Within r2SCAN+rVV10, the reaction O-H* + O-Hf(NEt2)3* → (O)2Hf(NEt2)2* + HNEt2 (later ligand exchange; following O-H* + Hf(NEt2)4 → O-Hf(NEt2)3* + HNEt2; the grafted Hf is bonded to one O of the surface) on a-SiO₂ with 4.1 OH/nm² (periodic surface cell, 1.45 nm²) (remark: not checked against measurements; may be largely strain; one patch of a glass that a learned potential made) is found to have a reaction energy including product desorption of -0.07 eV, a reaction energy to the adsorbed products, before desorption of -0.66 eV and a ΔE_des of the gaseous product of 0.59 eV. Within r2SCAN+rVV10, a rearranged form of bare monoclinic HfO2(001), after replacing 0.9 O per nm² by S (1.05 nm^2 surface supercell) is found to have a total number of ruptured back bonds in the cell of 0.0. Within PBE0-D3(BJ)//ωB97X-D3(BJ), the gas-phase ligand exchange SnCl4 + Al(CH3)3 → Sn(CH3)Cl3 + Al(CH3)2Cl (remark: not checked against measurements) is found to have a 298 K reaction enthalpy of -105.4 kJ mol⁻¹. Within LAK on r2SCAN geometries, a Ga atom (bonded to 4 O; 3.96 Å from the defect) at an O vacancy (charge 0; the missing O was bonded to 3 Ga; nearest metals Ga at 1.3 Å, Ga at 1.7 Å, Ga at 2.4 Å, Ga at 3.3 Å and Ga at 3.7 Å) in Ga₂O₃ with an amorphous structure (remark: such values missed their lab check; a learned potential made the glass) is found to have a ⁷¹Ga quadrupole coupling C_Q (eQV_zz/h) of 22.8 MHz. Within r2SCAN+rVV10, Fe_W–V_Se complex in free-standing monolayer 2H-WSe₂ is found to have a favoured charge state q for EF in the middle of the gap of 0.00 e. An In atom (bonded to 5 O; to 6 O without the defect; 2.38 Å from the defect) at an O vacancy (charge +2; the missing O was bonded to 2 In and 1 Zn; nearest metals In at 2.2 Å, In at 2.4 Å, Zn at 2.6 Å, Zn at 3.7 Å and Zn at 3.7 Å) in amorphous InGaZnO4 of low density (5.53 g/cm³) was studied in r2SCAN (remark: such values missed their lab check, which had only other elements; a learned potential made the glass), where its ¹¹⁵In quadrupolar coupling constant C_Q equals -241 MHz and its asymmetry parameter η of the electric field gradient tensor equals 0.50. Within scalar-relativistic r2SCAN, an isolated neutral Cr–Ge atom pair (lowest-energy electronic solution found) is found to have an E_HOMO at R = 1.2 Å of -3.80 eV, an E_HOMO at R = 1.3 Å of -4.04 eV, an E_HOMO at R = 1.4 Å of -4.26 eV, an E_HOMO at R = 1.5 Å of -4.46 eV, an E_HOMO at R = 1.6 Å of -4.64 eV and an E_HOMO at R = 1.8 Å of -4.78 eV. Within r2SCAN, an O atom (bonded to 2 Ga and 1 Zn; 3.45 Å from the defect) at an O vacancy (charge +2; the missing O was bonded to 2 Ga and 1 Zn; nearest metals Ga at 2.0 Å, Zn at 2.4 Å, Ga at 2.9 Å, Ga at 3.0 Å and Ga at 3.1 Å) in a-Ga-Zn-O (cation ratio Ga:Zn = 5:1) (remark: not checked against measurements; a learned potential made the glass; includes a lasting rearrangement of the glass; without the cell's charged background, about 0.2 eV higher per unit of positive charge; with the core hole its sign may differ) is found to have an O 1s binding energy shift in the initial-state approximation, relative to the O mean in the pristine film of -0.22 eV and an initial-state O 1s core-level binding energy shift relative to the same atom in the defect-free structure of 0.07 eV. Within r2SCAN-D4/SMD//B3LYP-D4, aqueous hydrolysis of the silicon–nitrogen bond by H2O in silicon nitride modeled as the Si(NH₂)(OH)₂-NHSiH₃ cluster (+3 explicit H2O, pure H2O, associative) (remark: this method missed its lab check; in ωB97M-V/SMD it lies below a neighboring minimum, so is no barrier from that side) is found to have a G(TS3, H transfer) − G(isolated reactants) at 25 °C of 11.0 kJ mol⁻¹ and a ΔG(TS4) vs. separated reactants (Si–N cleavage, 25 °C) of 6.0 kJ mol⁻¹. Within HSE06, missing O atom near the interface of amorphous SiO₂ with amorphous InGaZnO₄, atomistic model 2 (a-InGaZnO₄ side, 0.5 Å from interface 2, local coordination 2 In + 1 Si) (remark: one site in one model; one charge is only metastable; the defect moves or rebonds away from this site; not converged with the cell's size; a lower structure may be missing; this method missed its lab check; includes rebonding) is found to have a vertical defect level above the valence band edge of amorphous InGaZnO₄, charge state +1 to +2 of 0.30 eV and a configuration-coordinate difference ΔQ between the +2 and +1 charge states of 20.1 amu^½ Å. Interstitial Co in CoSi (P213) was studied in PBEsol + dilute-defect thermodynamics (remark: not checked against measurements), where its effective E_f of the defect in stoichiometric material at low T equals 4.72 eV. The Oᵢ–Pt_{Si} center in diamond cubic silicon (charge -1, spin 1/2, about Cs symmetry, nucleus: Pt with 4 Si at 2.29 to 2.34 Å, part of the defect and with the most spin) was studied in DD-PBE0 on HSE06 geometries (remark: transition-metal guests' couplings missed their lab check; sensitive to the k-mesh; rough, as it's sensitive to the k-mesh; the orbital term is left out, and may be large), where its ¹⁹⁵Pt dipolar hyperfine constant A_dip (A∥ = A_iso + 2A_dip) equals 249 MHz.